Calculations on an ErSi contact to Si (001), with segregated Te with r²SCAN yield an interfacial energy per unit area (γ_int) of 0.88 J/m2.